First-principles data

Ta3Ru4Ti [I4/mmm] / r2SCAN / c33 358.6 GPa / c44 88.81 GPa / ν (Hill average) 0.336 / longitudinal sound speed in the polycrystalline material 5.376 km s⁻¹ / polycrystalline shear wave velocity 2.670 km s⁻¹ / ΘD (elastic) 358.6 K
Ca2PdAu3In2 [P3m1] / r2SCAN / c33 106.2 GPa / c44 28.09 GPa / ν (Hill average) 0.338 / longitudinal sound speed in the polycrystalline material 3.477 km s⁻¹ / polycrystalline shear wave velocity 1.718 km s⁻¹ / ΘD (elastic) 205.6 K
TlBiSTe [R3m], on the lattice of KBiSTe / PBEsol / c33 27.83 GPa / c44 19.00 GPa / ν (Hill average) 0.238 / longitudinal sound speed in the polycrystalline material 2.520 km s⁻¹ / polycrystalline shear wave velocity 1.478 km s⁻¹ / ΘD (elastic) 155.2 K
Sr4CaHg [P4/mmm] / HSE06 / c33 20.57 GPa / c44 10.25 GPa / ν (Hill average) 0.278 / longitudinal sound speed in the polycrystalline material 2.720 km s⁻¹ / polycrystalline shear wave velocity 1.507 km s⁻¹ / ΘD (elastic) 139.3 K